gamma-lithium iron(III) oxide, (0 0 1) slab, 4.1 Å slab by LDA -> net magnetic moment 1.0 μB/atom
Ca$_4$S$_3$ (R$\bar{3}$m), (10$\bar{1}$1) slab, 3.4 Å slab by PBEsol -> surface energy 0.8 J/m2
Ta$_2$MoPd (P4/mmm), (1 1 0) slab, 6.9 Å slab by r2SCAN+SOC (remark: doubtful) -> density of states within about 0.2 eV of the Fermi level 0.669 states/eV per atom
Ta$_2$WGe$_3$Si$_3$ (C2), manganese dopant on a tantalum site (Mn$_{Ta}$), 1/6 substitution by r²SCAN -> lattice constant a 4.777 Å, lattice constant b 8.305 Å, lattice constant c 6.613 Å, mean distance from the doped site to its 10 nearest neighbours 2.658 Å, change in volume per atom -1.954 %
Ta2W3Mo2 (R-3m), (10-11) surface, 11.4 Å film by BLYP -> work function 3.6 eV
layered perovskite distrontium ruthenate by BEEF-vdW -> density of states within about 0.4 eV of the Fermi level 0.489 states/eV per atom
La$_2$Rh$_2$Au (Cmmm), (1 1 0) slab, 3.8 Å slab by r²SCAN -> mean distance to the nearest neighbour 2.612 Å, distance between the film's outermost nuclei 2.192 Å, shortest distance between two atoms 2.593 Å
TiMo$_2$NbS$_8$ (Imm2), neutral missing molybdenum atom (V$_{Mo}$), 24-atom supercell by GAM (remark: doubtful: the cell, or its vacuum, may be too small for this result) -> density of states within about 0.4 eV of the Fermi level 0.411 states/eV per atom, spin polarisation near the Fermi level 19.57 %, net spin moment of the cell 2.569 μB
MgSnSi2O6 (R3), sheet, 1 layer by r2SCAN+D3(BJ) (remark: doubtful) -> hole mass (harmonic mean over directions) 7.502 m_e
Sc$_3$Rh$_2$In$_3$ (P$\bar{6}$2m), iridium dopant on a rhodium site (Ir$_{Rh}$), 1/6 substitution by HSE06 -> density of states within about 0.4 eV of the Fermi level 0.466 states/eV per atom
TaMoS$_2$Se$_2$ (P3m1), antimony dopant on a selenium site (Sb$_{Se}$) (site 1 of 4), 1/12 substitution by HSE06+D3(BJ) (remark: doubtful: it includes the strain energy of another functional's geometry) -> substitution energy 2.2 eV
Hf$_3$ZrTaS$_{10}$ (P3m1), niobium dopant on a hafnium site (Nb$_{Hf}$) (site 2 of 3), 1/9 substitution by rVV10 -> lattice constant a 3.607 Å, lattice constant c 29.30 Å, mean distance from the doped site to its 6 nearest neighbours 2.526 Å, change in volume per atom -0.972 %
InGaAl2N4 (I-4), neutral In-on-Ga antisite, 32-atom cell, from the pure elements by r²SCAN -> formation energy 1.3 eV
ZrMoO$_5$ (C2/c) by CHGNet 0.3.0+D3(BJ) (machine-learned potential) -> shear modulus (Hill average) 20.40 GPa, Young's modulus (Hill average) 52.86 GPa, Poisson's ratio (Hill average) 0.296, longitudinal speed of sound in a polycrystal 4.250 km/s, transverse speed of sound in a polycrystal 2.290 km/s, elastic Debye temperature 300.2 K
Pd2Zn3 (R-3m), Ga substituting for Zn (next to 6 Pd and 8 Zn), 1 in 21 by MS1 -> density of states within about 0.4 eV of the Fermi level 0.213 states/eV per atom
Ni$_7$Al (Fm$\bar{3}$m), neutral boron interstitial (B$_{i}$), 32-atom supercell by r²SCAN -> largest shift of a host atom 0.334 Å